Calculated properties

Crystal, Symmetry, Theory, Magnetization M [Bohr magnetons per atom]
Ba3CaCo2O8, P-3m1, r2SCAN+U, 0.00
CoHfF₆, "R3̄m, #166", r2SCAN+U, 0.00
ZrMnB₄, "Pbam, #55", DFT-r2SCAN, 0.00
Ag₂MnSiSe₄, "I4̄2m, #121", r2SCAN+rVV10, 0.00
BaLa2MgCo, P4/mmm, DFT-r2SCAN, 0.00
Co₄Ga₃Sn, "R3̄m, #166", DFT-r2SCAN, 0.00
Ti2V2N3, C2/m, DFT-r2SCAN, 0.09
KOs₂O₈, "P1̄, #2", r2SCAN+rVV10, 0.09